AlSiCN (Pmn21) / DFT-r2SCAN / E_form: -0.91 eV/atom